With DFT (PBEsol), we obtain for CuAl2-type CuIn2 an atomic volume of 19.1 Å³ per atom.
With PBE0, we obtain for hexagonal NaIrTe2 [P6_3/mmc] (+0.75% biaxial strain in the (0001) plane) an atomic volume of 26.2 Å³ per atom.